Sb₂O₃ (Fd3̄m, no. 227) | r2SCAN | E_form -1.40 eV/atom; vs experimental value: formation enthalpy -1409.2 kJ/mol for Sb4O6 (cubic, 298 K)
AgAsO₃ (Pnn2, no. 34) | r2SCAN | E_form -0.94 eV/atom
Sb4TeSe5 (Cm) | r2SCAN+rVV10 | V/N 28.9 Å^3/atom
YAl3C3 (P63/mmc) | the study of doping limits (r2SCAN+rVV10, against HSE06's band edges) | p-type doping limit above the VBM -0.05 eV | n-type Fermi-level pinning position below the conduction band edge -1.18 eV
Sr₂Zr₃N₅ (P2₁/m, no. 11) | r2SCAN | E_form -1.62 eV/atom
W₂Pt₂C (P6₃/mmc, no. 194), (0001) surface | r2SCAN | electron work function 4.96 eV
AlHfBO₅ (C2/c, no. 15) | r2SCAN | magnetic moment per atom 0.00 μ_B/atom
Ni₂Ge (P6₃/mmc, no. 194), (0001) surface | r2SCAN (remark: on (0001), next to Ni) | dissociation barrier of adsorbed H₂S (r2SCAN) 0.44 eV | r²SCAN co-adsorption energy of adjacent H₂S fragments -1.50 eV | transition-state (TS) energy for H₂S splitting at the r2SCAN level -0.64 eV
hexagonal Mg₂Ni | r2SCAN | mass density 3.55 g/cm3 | cohesion energy 2.81 eV/atom | D(EF) 0.467 per eV per atom; vs experimental value: density 3.46 g/cm³ (Mg2Ni type)
La₃Bi₅O₁₂ (P1̄, no. 2) | r2SCANh | E_form -2.21 eV/atom
Ta₃MoS₆ (P6₃/mcm, no. 193) | r2SCAN+rVV10 | calculated VBM–CBM gap 0.00 eV
LiNi₃O₄ (Pm3̄m, no. 221) | r2SCAN | E_form -1.29 eV/atom
CaGe(BO3)2 (R-3) | r2SCAN | bulk modulus 143 GPa
NaLi₃Mg₄Sb₄O₁₆ (I4̄2d, no. 122) | r2SCAN | magnetic moment per atom 0.00 μ_B/atom
UNi₄As₂ (P4₂/mnm, no. 136) | r2SCAN | largest site-resolved magnetic moment 2.01 Bohr magnetons | saturation magnetic polarisation Js 0.00 T | magnitude of the spin polarization at the Fermi level 0.00 % | energy of the lowest non-ferromagnetic order relative to the ferromagnetic state -26 meV per magnetic atom
YFeB₂ (Pnma, no. 62), (101) surface | r2SCAN | γ_surf 1.62 J/m^2